## YCo2B2 in I4/mmm
r²SCAN+rVV10 results
net magnetic moment μ: 0.0 Bohr magnetons per atom

## Hf3NSi in Cmcm, no. 63
PBEsol, at 300 K with vibrations results
V(300 K) from PBEsol including phonons: 15.65 Å^3/atom

## ClF3Si2 in Cm, no. 8
r²SCAN+rVV10 results
net magnetic moment μ: 0.0 Bohr magnetons per atom

## Rb2Te2Zn in Pmmn, no. 59
r²SCAN, of the electrons alone results
birefringence Δn: 0.432
refractive index (RI): 2.130

## C2TaZr in R-3m, no. 166
r2SCAN meta-GGA results
volume per atom: 12 Å^3/atom

## Ba2Ni3 in P-3m1, no. 164
r2SCAN meta-GGA results
density: 5.38 g/cm3
cohesive energy per atom: 3.62 eV/atom
density of states at the Fermi level: 0.74 per eV per atom

## F5InSn in P4, no. 75
HSE06 hybrid DFT results
calculated band gap Eg: 4.4 eV

## AgAuBr2 in C2/m, no. 12
HSE06 with spin-orbit coupling results
calculated band gap Eg: 2.8 eV

## ClCsF6Sb2 in Imm2, no. 44
HSE06 hybrid DFT results
calculated minimum direct band gap: 5.04 eV

## δ-AlHO2 in Pmn21, no. 31
r²SCAN+D4 results
E_nonpolar − E_polar: 13.7 meV per atom
energy barrier for polarization reversal: 13.7 meV per atom

## CdNaP in Pnma, no. 62
a calculation of effective masses (r²SCAN on HSE06+D3's structure, without spin-orbit coupling) results
average hole effective mass: 0.65 m_0
DOS effective mass of electrons mde: 0.10 m_0
smallest principal value of the conduction-band effective mass tensor: 0.10 m_0
effective electron mass mn* in the direction of largest mass: 0.13 m_0
interband spacing to the next-higher band at the electron band edge: 0.28 eV
m*_DOS,h: 1.10 m_0

## AsGa3Sb2 in Cmc21, no. 36
r²SCAN+rVV10 results
net magnetic moment μ: 0.0 Bohr magnetons per atom

## Ge6Pd7Yb4 in Im-3m, no. 229
r2SCAN meta-GGA results
density: 10.15 g/cm3
ΔE vs. competing phases: 6 meV per atom
cohesive energy per atom: 4.34 eV/atom
density of states at the Fermi level: 1.26 per eV per atom

## MoSb4 in P4/mcc, no. 124
r²SCAN+rVV10 results
formation energy: 0.1 eV/atom

## TaBO4 in I41/amd
HSE06 hybrid DFT results
net magnetic moment μ: 0.0 Bohr magnetons per atom

## InPPd5 in P4/mmm, no. 123
r2SCAN meta-GGA results
electrical resistivity due to phonon scattering at room temperature in the direction of highest conductivity, calculated with r²SCAN: 9.47 μΩ-cm
maximum-to-minimum directional resistivity ratio from the r²SCAN functional: 1.59
phonon-limited resistivity at 77 K from the Ziman formula (r2SCAN): 2.14 μΩ-cm
temperature coefficient of resistivity (TCR) due to electron-phonon scattering at room temperature, calculated with r2SCAN: 0.36 % per K
τ_Drude(300 K): 33.2 fs
intraband plasma energy at the r2SCAN level: 3.42 eV